Computed values

rearranged OH-terminated amorphous Al2O3 after adsorption of 5.4 HCl/nm², removal of one surface atom as H2O(g), surface unit cell of 1.11 nm² | RPBE//r2SCAN+rVV10 (remark: not checked against measurements; a rebuilt layer, which a real surface needn't reach; an upper bound; one patch of a glass that a learned potential made) | lowest removal energy found among the sites, with any ligands supplied by the surface 0.50 eV
clean Si(111)-2×2 with adatoms, reaction SiH3CH3(g) → SiH3* + CH3* (dissociative adsorption; SiH3 goes to the Si rest atom and CH3 to the Si adatom) at an adatom and the nearest rest atom (bare Si and bare Si), 1.54 nm² cell | r2SCAN+rVV10 | ΔZPE‡ relative to the adsorbed pre-reaction complex -0.02 eV | zero-point vibrational energy (ZPVE) correction to the transition state energy with respect to the isolated reactants -0.01 eV | ZPE(adsorbed pre-reaction complex) − ZPE(separated reactants) 0.01 eV | zero-point correction to the reaction energy (from the separated reactants to the product) 0.03 eV
zirconium-alloyed rutile TiO2 containing 1 Zr in place of Ti per 8 formula units, (110) film coherently strained to SnO2, space group P1 | PBEsol (remark: not checked against measurements; functionals give different space groups; for one orientation of the dopants) | frequency of the lowest optical mode at Γ in the 24-atom cell without LO-TO splitting 56 cm^-1 | Gamma-point frequency of the top optical branch (24-atom cell, nonanalytic term omitted) 804 cm^-1
cristobalite-like germanium(IV) selenide [I-42d, No. 122], H(Se) | HSE06 | distance between H and its nearest neighbor Ge in the +1 charge state 1.53 Å | H displacement from the ideal lattice site, charge state +1 0.81 Å | distance between H and its nearest neighbor Ge in the 0 charge state 1.79 Å | H displacement from the ideal lattice site, charge state 0 0.94 Å | distance between H and its nearest neighbor Ge in the -1 charge state 1.53 Å | H displacement from the ideal lattice site, charge state -1 0.93 Å
an N vacancy near the interface of Si3N4 on the polar faces of GaN, 1.4 Å into the GaN from interface 1, the Ga face, (0001), of GaN against Si3N4, total charge +1, reaction: the N vacancy + H2 → 2 H on its cations | r2SCAN + harmonic transition-state theory (remark: one path at one site in one model; only H's modes are counted, with one too many at the saddle; no tunnelling; not checked against measurements) | ratio of reverse rate constants for H and D, kr(H)/kr(D), at 125 °C 0.6 | ratio of reverse rate constants for H and D, kr(H)/kr(D), at 400 °C 0.7
isolated slab with 6 metal-atom layers built from bulk ferroelectric Pca21 Hf0.5Zr0.5O2 in the (010) orientation, polar axis c, Hf and Zr in alternate planes, with 1 × (3 O replaced by 2 N) on each face per 27 Å² cell | PBEsol on r2SCAN+rVV10 geometries (remark: not checked against measurements) | γ_surf (mean of both faces, relative to the crystal and free NH3 and H2O at 0 K) 4.54 J m-2 | energy above the monoclinic bulk (space group P21/c), with NH3 and H2O referenced to the free molecules at 0 K 1308.5 meV per cation | E_rel of the parent crystal (reference: bulk monoclinic P21/c) 55.2 meV per cation | oxygen-to-nitrogen exchange reaction energy of the bare film with NH3, evolving H2O, per 3 O replaced by 2 N (negative when favoured) 4.527 eV | magnitude of the vacuum-level offset between the two faces 1.26 eV
one Ta atom on suspended single-layer h-BN with a 21.8° tilt GB made of 5-7 rings, N-N bonded, relaxed adsorption configuration, approached from below | r2SCAN+rVV10 | Bader charge of Ta 0.57 e | Hirshfeld atomic spin moment, Ta 2.60 Bohr magnetons | M_tot 3 Bohr magnetons | shortest Ta-N distance 2.27 Å | shortest Ta-B distance 2.30 Å
low quartz (silicon(IV) oxide), P(Si), charge 0, spin 1/2, about C2 symmetry, nucleus: Si with 4 O at 1.61 Å, 4.63 Å from the atom with the most spin | PBEsol on HSE06 geometries (remark: this charge is never the stable one) | integrated spin magnetization in the atom's Voronoi volume 0.000 electrons